| Compound | Case | Method | Remark | Result |
|---|---|---|---|---|
| V_O–N complex near the a-Al2O3/a-InGaZn4O7 interface | depth in a-InGaZn4O7 = 0.2 Å, relative to interface 2 | TASK | one site in one model; a metastable level in HSE06; the glass itself may hold the carrier; includes a wider rearrangement of the stack; the same calculation in HSE06 missed its lab check | transition level above valence band of amorphous InGaZn4O7 (+3/+2) 1.38 eV; transition level above valence band of amorphous InGaZn4O7 (+2/+1) 2.00 eV |
| interstitial Ag atom in the vicinity of the a-HfO2/a-InGaZn4O7 interface | a-InGaZn4O7, 3.7 Å from interface 2, bonding 4 O (charge +5) / 3 O + 3 Zn (charge +1) | r2SCAN | one site in one model; a metastable level in HSE06; the glass itself may hold the carrier; includes a wider rearrangement of the stack; involves a charge at which the stack's own anions bond to each other; the defect moves or rebonds away from this site; its depth differs with its charge | transition level above valence band of amorphous InGaZn4O7 (+4/+3) 0.22 eV; transition level above valence band of amorphous InGaZn4O7 (+3/+2) 0.25 eV |